Calculated properties

Compound, Symmetry, Case, experiment, Functional, Formation energy [eV/atom]
TaGdO₄, "P2/c, No. 13", -, -, r2SCAN, -3.52
Hg₂Ir₄PrB₂, "P6/mmm, No. 191", -, -, r2SCAN, -0.43
chalcopyrite CuBS₂, -, -, -, r2SCAN, -0.45
P₂O₃, "P2₁, No. 4", -, P4O6 (P21/m): formation enthalpy -1640.1 kJ/mol (298 K), r2SCAN+rVV10, -1.77
Pb35Bi2Ti11O72, Pm, -, -, r2SCAN+rVV10, -1.70
Ga4As2O9, Pbam, -, -, HSE06, -1.69
Al₂BeC₂, "R3m, No. 160", -, -, r2SCAN, -0.20
Cu₄BaSe₂S, "Cmcm, No. 63", -, -, r2SCAN, -0.72
Mo₁₆V₁₆O₈₇Te, "R3m, No. 160", no spin, -, r2SCAN+rVV10, -2.15
Sc₃FeNiLi₃O₈, "R3̄m, No. 166", -, -, r2SCAN+U, -2.78
Hf₂MgN₃, "Pnma, No. 62", -, -, r2SCAN, -1.77
Cu₆Pt₉Co₃₁Ge₂, "P3m1, No. 156", -, -, r2SCAN, -0.07
Ta₁₄Te₇Se₁₉, "R3, No. 146", -, -, r2SCAN, -0.77
Cs5La12Ga18Ge10, Pmm2, -, -, r2SCAN+rVV10, -0.69
ZnCu₂NiSb₂, "I2₁2₁2₁, No. 24", -, -, r2SCAN+rVV10, -0.08
Ge(SO3)(SeO3), P213, -, -, r2SCAN+rVV10, -1.26
Bi₅AgNi₄, "Cmcm, No. 63", -, -, r2SCAN+rVV10, 0.03
β-FeB₄O₇, -, -, -, r2SCAN+U, -2.46
LiCs₂SiSe, "P4̄2m, No. 111", -, -, r2SCAN+rVV10, -0.86
Zr₇As₈, "Fm3̄m, No. 225", -, -, r2SCAN, -1.23
BiScO2(OH)2, Cm, -, -, r2SCAN+D4, -1.94
Y₄CaN₄, "P2/m, No. 10", -, -, PBEsol, -1.56
AlIn₉Sb₂As₈, "P4̄, No. 81", -, -, r2SCAN+rVV10, -0.34
Sr5CaSi2O10, C2/c, -, -, HSE06, -3.04